DFT results

With DFT-LDA, we obtain for monoclinic MoS$_4$Sn in Cm a density of states within about 0.2 eV of the Fermi level of 0.337 states/eV per atom.

With GGA-PBE, we obtain for a neutral Si vacancy (site 2 of 6) in HfZr2TiSi8 in Cm (24-atom cell) a density of states within about 0.4 eV of the Fermi level of 0.298 states/eV per atom.

With PBE+D3(BJ), we obtain for an isolated sheet of rhombohedral GaTe in R3m (4 monolayers) a mean electron mass of 0.26 m_e.

With MACE-MPA-0 (machine-learned potential), we obtain for the monoclinic ordered Hf$_{0.5}$Ti$_{0.5}$O$_2$(0 1 0) surface in P2$_1$/c (film thickness 9.5 Å) a surface energy of 0.81 J/m2.